1. Al2O3 (Pbcn): DFT-r2SCAN density 4.072 g/cm³, average nearest-neighbor distance ⟨dNN⟩ 1.857 angstrom, a 7.018 angstrom, b 4.798 angstrom, cell parameter along the c axis 4.939 angstrom, avg. distance from Al to its 6 NNs 1.925 angstrom; vs measured: Al2O3 (phase not stated): density = 3.98 g/cm³ (single crystal, whisker)
2. alarsite (aluminum arsenate): DFT-HSE06 (remark: without LO-TO splitting) highest optical phonon frequency at Γ 1049 cm^-1